Simulation summary

At the HSE03+SOC level, the (100) surface of Li2HgHF6 (C2/m) (8.4 Å film) shows a N(E) within ~0.2 eV of E_F of 0.344 states/eV per atom.